Simulation summary

crystal & system & method & remark & result \\
\hline
an isolated pair of neutral Cr and Ni atoms & lowest electronic state found, spin-unrestricted & scalar-relativistic MP2 & unlike r2SCAN's & excess of α over β electrons at an interatomic distance of 1 Å 4; excess of α over β electrons at an interatomic distance of 1.2 Å 2; excess of α over β electrons at an interatomic distance of 1.4 Å 2; excess of α over β electrons at an interatomic distance of 2 Å 6 \\
two-atom system of uncharged O and Sn in free space & spin-polarized (unrestricted), lowest state found & scalar-relativistic r²SCAN & - & excess of α over β electrons at an interatomic distance of 1.1 Å 0.00; excess of α over β electrons at an interatomic distance of 1.2 Å 0.00; excess of α over β electrons at an interatomic distance of 1.3 Å 0.00; excess of α over β electrons at an interatomic distance of 1.4 Å 0.00; excess of α over β electrons at an interatomic distance of 1.5 Å 0.00; excess of α over β electrons at an interatomic distance of 1.6 Å 0.00 \\